First-principles data

Crystal  Space group  Theory  Result
ThHfN2Te  P2_1/m, no. 11  r²SCAN  mean Bader basin volume (Th) 20.5 Å³; mean Bader basin volume (Hf) 13.0 Å³; mean Bader basin volume (N) 14.9 Å³; mean Bader basin volume (Te) 43.3 Å³
Mn2Pd3Pt7  Fmmm  r²SCAN  mean Bader basin volume (Mn) 10.0 Å³; mean Bader basin volume (Pd) 14.4 Å³; mean Bader basin volume (Pt) 16.8 Å³
Ca2Pd3Au3  Pmmm, no. 47  r²SCAN  mean Bader basin volume (Ca) 11.4 Å³; mean Bader basin volume (Pd) 18.8 Å³; mean Bader basin volume (Au) 21.4 Å³
Mg5Al2  Ibam, no. 72  r²SCAN  mean Bader basin volume (Mg) 8.6 Å³; mean Bader basin volume (Al) 52.8 Å³
Ru2AlSn  Fm-3m, no. 225  r²SCAN  mean Bader basin volume (Ru) 19.4 Å³; mean Bader basin volume (Al) 5.8 Å³; mean Bader basin volume (Sn) 14.5 Å³
CeU4O10  R-3m  r2SCAN+U  mean Bader basin volume (Ce) 16.1 Å³; mean Bader basin volume (U) 15.9 Å³; mean Bader basin volume (O) 12.6 Å³
BaRuAl4  Pmma, no. 51  r²SCAN  mean Bader basin volume (Ba) 28.9 Å³; mean Bader basin volume (Ru) 39.2 Å³; mean Bader basin volume (Al) 15.7 Å³
YRhAgAu  Pmmm, no. 47  r²SCAN  mean Bader basin volume (Y) 13.4 Å³; mean Bader basin volume (Rh) 19.8 Å³; mean Bader basin volume (Ag) 17.7 Å³; mean Bader basin volume (Au) 21.7 Å³
Na6WP4  P6_3mc, no. 186  r²SCAN  mean Bader basin volume (Na) 10.3 Å³; mean Bader basin volume (W) 17.8 Å³; mean Bader basin volume (P) 43.5 Å³
LaZnGa6  P4/mmm, no. 123  r²SCAN  mean Bader basin volume (La) 23.4 Å³; mean Bader basin volume (Zn) 15.6 Å³; mean Bader basin volume (Ga) 19.4 Å³
ThCr2Si2-type SrCo2Si2  -  r²SCAN  mean Bader basin volume (Sr) 17.3 Å³; mean Bader basin volume (Co) 14.8 Å³; mean Bader basin volume (Si) 17.9 Å³
Pd4Au4In  I4/mmm, no. 139  r²SCAN  mean Bader basin volume (Pd) 15.9 Å³; mean Bader basin volume (Au) 17.7 Å³; mean Bader basin volume (In) 14.2 Å³
La2Ag4Ga3Sn  P-4m2  r²SCAN  mean Bader basin volume (La) 23.8 Å³; mean Bader basin volume (Ag) 22.4 Å³; mean Bader basin volume (Ga) 19.2 Å³; mean Bader basin volume (Sn) 24.6 Å³
GeRuSe  Pmn2_1, no. 31  r²SCAN  mean Bader basin volume (Ge) 16.4 Å³; mean Bader basin volume (Ru) 16.2 Å³; mean Bader basin volume (Se) 19.4 Å³
CdH2I2  I4/mcm, no. 140  r2SCAN+rVV10  mean Bader basin volume (Cd) 21.7 Å³; mean Bader basin volume (H) 9.4 Å³; mean Bader basin volume (I) 47.4 Å³
TcF6  Pnma  r2SCAN+rVV10  mean Bader basin volume (Tc) 8.3 Å³; mean Bader basin volume (F) 13.9 Å³
Pd2CuAg6  C2/m, no. 12  r²SCAN  mean Bader basin volume (Pd) 16.7 Å³; mean Bader basin volume (Cu) 13.3 Å³; mean Bader basin volume (Ag) 16.3 Å³
Cu2NiS3  Cc, no. 9  r²SCAN  mean Bader basin volume (Cu) 12.6 Å³; mean Bader basin volume (Ni) 11.9 Å³; mean Bader basin volume (S) 21.5 Å³
Sr7CaMn2Fe6O24  Amm2, no. 38  r2SCAN+U  mean Bader basin volume (Sr) 14.9 Å³; mean Bader basin volume (Ca) 11.8 Å³; mean Bader basin volume (Mn) 6.7 Å³; mean Bader basin volume (Fe) 6.6 Å³; mean Bader basin volume (O) 11.7 Å³
CaRuO4  P-1, no. 2  r²SCAN  mean Bader basin volume (Ca) 11.6 Å³; mean Bader basin volume (Ru) 10.5 Å³; mean Bader basin volume (O) 13.6 Å³
Li3Pb2US6  C2/m  r²SCAN  mean Bader basin volume (Li) 4.2 Å³; mean Bader basin volume (Pb) 24.1 Å³; mean Bader basin volume (U) 18.2 Å³; mean Bader basin volume (S) 31.9 Å³
CH4LaNaO7P2  P2_1/c, no. 14  r2SCAN+rVV10  mean Bader basin volume (Na) 8.5 Å³; mean Bader basin volume (La) 18.1 Å³; mean Bader basin volume (H) 3.6 Å³; mean Bader basin volume (C) 12.3 Å³; mean Bader basin volume (P) 3.3 Å³; mean Bader basin volume (O) 16.0 Å³
CoCu  P-3m1, no. 164  r²SCAN  mean Bader basin volume (Co) 11.0 Å³; mean Bader basin volume (Cu) 11.2 Å³
Zr5RuCu4  P4/mmm, no. 123  r²SCAN  mean Bader basin volume (Zr) 15.2 Å³; mean Bader basin volume (Ru) 22.2 Å³; mean Bader basin volume (Cu) 18.8 Å³